Calculated properties

r2SCAN+rVV10 predicts that HCl/a-InGaZnO4 (coverage 7.7 nm⁻², clean starting surface) (surface unit cell of 1.16 nm²) (remark: a rebuilt layer, which a real surface needn't reach; from a provisional projection; one patch of a glass that a learned potential made) has a pre-modification mean ICOHP of the back bonds to O that survive, at surface In that becomes bonded to 1 added Cl of -3.87 eV.

r2SCAN+rVV10 gives the initially clean α-Al2O3(1-102) surface with 1.6 O atoms per nm² each replaced by 2 Br (surface unit cell of 1.22 nm²) (remark: a rebuilt layer, which a real surface needn't reach; from a provisional projection) a pre-modification mean ICOHP of the back bonds to O that survive, at surface Al that becomes bonded to 1 added Br of -5.00 eV and a mean ICOHP of the intact Al–O back bonds after modification, for surface Al bonded to 1 added Br of -4.80 eV.

r2SCAN+rVV10 predicts that reconstructed hydroxylated hexagonal La2O3(0001) with OH groups after adsorption of 5.0 HCl/nm² (surface unit cell of 1.20 nm²) (remark: a rebuilt layer, which a real surface needn't reach; from a provisional projection) has a pre-modification mean ICOHP of the back bonds to O that survive, at surface La that becomes bonded to 1 added Cl of -3.18 eV and a mean ICOHP of the intact La–O back bonds after modification, for surface La bonded to 1 added Cl of -3.58 eV.

r2SCAN+rVV10 predicts that the TiO2-terminated (001) face of tetragonal SrTiO3, bare to begin with, after each of 0.8 O per nm² is replaced by 2 Cl (surface unit cell of 1.21 nm²) (remark: from a provisional projection) has a pre-modification mean ICOHP of the back bonds to O that survive, at surface Ti that becomes bonded to 1 added Cl of -4.86 eV and a mean ICOHP of the intact Ti–O back bonds after modification, for surface Ti bonded to 1 added Cl of -4.90 eV.